DFT results

α-cristobalite SiO2 (101) with silanol number α_OH = 4.9 nm⁻² (single silanols), surface O atom (bonded to Si, and to Zr of the adsorbate; 0.3 Å below the adsorbate-free surface's top heavy atom) beside the adsorbed product of the step O-Zr(C5H5)(NMe2)2* + NH3 → O-Zr(C5H5)(NH2)(NMe2)* + HNMe2 (earlier: ZrCp(NMe2)3 binds at O-H and loses NMe2 as HNMe2), adsorbate coverage of 0.61 per nm² | r²SCAN+rVV10 (remark: the product may have lower forms) | length of the O–Si bond: 1.60 Å | bond length between surface O and adsorbate Zr: 1.99 Å